Computed values

DFT-r2SCAN run on ZrCrSi in I4/mmm finished: lightness in the CIE L*a*b* color space = 75, CIE a* = 3, CIELAB yellow-blue coordinate b* = 3, CIELAB chroma = 4
DFT-r2SCAN run on Ca2Pt2Zn in C2/c finished: lightness in the CIE L*a*b* color space = 74, CIE a* = 2, CIELAB yellow-blue coordinate b* = 3, CIELAB chroma = 3
DFT-r2SCAN run on KLiSn in I4/mmm finished: lightness in the CIE L*a*b* color space = 58, CIE a* = -1, CIELAB yellow-blue coordinate b* = -13, CIELAB chroma = 13
DFT-r2SCAN run on Ti8CuAg3 in P4/mmm finished: lightness in the CIE L*a*b* color space = 82, CIE a* = -3, CIELAB yellow-blue coordinate b* = 2, CIELAB chroma = 3
DFT-r2SCAN run on Sr2Pd6ZnAs in C2/m finished: lightness in the CIE L*a*b* color space = 77, CIE a* = 0.00, CIELAB yellow-blue coordinate b* = 0.00, CIELAB chroma = 0.00
DFT-r2SCAN run on LaCuAs2 in P4/nmm finished: lightness in the CIE L*a*b* color space = 69, CIE a* = 2, CIELAB yellow-blue coordinate b* = -5, CIELAB chroma = 5
DFT-r2SCAN run on ScMnPt2 in I4/mmm finished: lightness in the CIE L*a*b* color space = 77, CIE a* = 2, CIELAB yellow-blue coordinate b* = 11, CIELAB chroma = 11
r2SCAN+rVV10 run on AuSnTe in Pca21 finished: lightness in the CIE L*a*b* color space = 80, CIE a* = 2, CIELAB yellow-blue coordinate b* = -1, CIELAB chroma = 2